DFT results

LiBePO4 (space group R3) by r2SCAN → density of states effective mass for electrons 0.58 mₑ, Nc at 300 K 1.1e+19 cm⁻³, energy separation between the two lowest conduction bands 2.12 eV, hole effective mass 8.7 mₑ, hole density-of-states effective mass 9.0 mₑ, effective DOS Nv (T = 300 K) 6.8e+20 cm⁻³
BiMnO4 (space group I41/amd) by r2SCAN+U → size of the spin moment per manganese atom with spin-orbit interaction included 1.65 μB, net spin moment with SOC 1.99 μB per formula unit
Na3Ce2InS6 (space group C2/m) by r2SCAN → net magnetization 0.00 Bohr magnetons per atom
HfNi2Zn intermetallic (space group Fm-3m) by r2SCAN → ħω_p (intraband, unscreened) 5.24 eV, lowest volume plasmon energy Ep 14.77 eV, solar absorptivity of the opaque material 40 %, luminous transmittance of a 10 nm thick film 29 %, average imaginary part of the interband relative permittivity (800–2500 nm) 35
molybdenum cobalt boride MoCo2B4 (space group Immm) by r2SCAN → bulk elastic modulus 322 GPa
silver cobalt sulfide AgCoS2 (space group R-3m) by r2SCAN shifted to the HSE06 gap → refractive index perpendicular to the c axis at 589 nm 3.63, c-axis refractive index at 589 nm 3.61
C8H6N2O4 (space group C2221) by HSE06 → calculated Eg^dir 3.62 eV, calculated band gap in the presence of spin-orbit coupling 3.37 eV
indium molybdenum oxide In2MoO6 (space group P42/mnm) by r2SCAN → in-plane (ab) electron effective mass 1.1 mₑ, c-axis electron effective mass 0.42 mₑ
CaHfGe2O7 (space group C2) by r2SCAN → electric field gradient (EFG) Vzz at calcium nuclei 5.51 ×10²¹ V/m², electric field gradient asymmetry η at the calcium nucleus 0.61, magnitude of the Ca quadrupole coupling constant 5.44 MHz, highest ν_NQR(Ca) 1.12 MHz, electric field gradient (EFG) Vzz at hafnium nuclei -14.3 ×10²¹ V/m², electric field gradient asymmetry η at the hafnium nucleus 0.69
Zr2TaRu3 intermetallic (space group Cmmm) by r2SCAN → Zr 4d projected DOS at the Fermi level (states/eV per Zr atom) 0.35, Ta 5d projected DOS at the Fermi level (states/eV per Ta atom) 0.53, Ru 4d projected DOS at the Fermi level (states/eV per Ru atom) 0.60
beta-Zn3As2O6 by r2SCAN shifted to the HSE06 gap → refractive index at 38° from [001] at a wavelength of 589 nm 1.81, refractive index at 589 nm in a direction 46° from the a axis 1.83, refractive index for 589 nm light polarised parallel to the b-axis 1.85 [observed: Zn3As2O6 (reinerite, Pbam): refractive index 1.74 (at 589 nm, least principal value)]
Y2Ni3GaSi4 (space group P-4m2) by r2SCAN → reflectance dip wavelength 690 nm, reflectance at the local minimum of the reflection spectrum 45 %
strontium erbium ruthenium oxide Sr2ErRuO6 (space group P21/c), Mössbauer signal from 99Ru nuclei by r2SCAN → Ru Mössbauer shift δ (w.r.t. Ru metal) 0.08 mm/s, quadrupole coupling eQV_zz at the Ru site 0.03 mm/s, electric field gradient (EFG) Vzz at ruthenium nuclei 0.44 ×10²¹ V/m², electric field gradient asymmetry η at the ruthenium nucleus 0.97
sodium cobalt hafnium sulfide NaCoHfS3 (space group P21/m) by r2SCAN → on-site magnetic moment m_Co 1.89 μB, on-site magnetic moment m_Hf -0.03 μB
magnesium rhodium palladium boride MgRh2PdB (space group P4/mmm) by r2SCAN → average net Bader charge per Mg atom 1.62 e, average net Bader charge per Rh atom -0.57 e, average net Bader charge per Pd atom -0.52 e, average net Bader charge per B atom 0.04 e
CaNi2O3(O2) (space group Pmmn) by r2SCAN+U → magnitude of the Ni quadrupole coupling constant 3.80 MHz, highest ν_NQR(Ni) 1.91 MHz
δ-Cd(IO3)2 by r2SCAN+rVV10 → hole effective mass along the b axis 2.1 mₑ, mh* (∥ c) 2.2 mₑ, effective mass of holes in the a direction 15 mₑ
ScZrZnIn (space group Pmmm) by r2SCAN → elastic stiffness constant C11 128 GPa, elastic stiffness constant C12 74.8 GPa, elastic stiffness constant C13 71.2 GPa, elastic stiffness constant C22 144 GPa, elastic stiffness constant C23 45.5 GPa, elastic stiffness constant C33 136 GPa
Ca2CuZn6 intermetallic (space group P-3m1) by r2SCAN → bulk elastic modulus 63 GPa
V2RhIr intermetallic (space group P4/mmm) by r2SCAN → ρλ along the worst axis 8.52 ×10⁻¹⁶ Ω m²
Sr3Pd4In2 intermetallic (space group C2/m) by r2SCAN → bulk elastic modulus 58 GPa
silver zinc tungsten oxide AgZn2WO6 (space group P21/c) by r2SCAN → largest sphere-integrated spin magnetisation 0.38 μB, relative energy of the lowest-lying non-altermagnetic spin structure (lowest altermagnet taken as zero) -26 meV per magnetic atom
NbCrGa (space group Amm2) by r2SCAN → ρλ along the worst axis 40.7 ×10⁻¹⁶ Ω m²
sodium lead technetium chloride Na2PbTcCl8 (space group P2/m) by r2SCAN+rVV10 → normalized first moment of the occupied Cl 3p projected density of states about the VBM -2.58 eV